At the DFT (PBEsol) level, MgHg4SeTe4 (Imm2) (P = 1 GPa) shows a calculated energy band gap of 0.0 eV.

At the r2SCAN meta-GGA level, MnFeNi10 (C2/m) (remark: without LO-TO splitting) shows a highest-frequency Γ mode without LO–TO splitting of 306 cm^-1.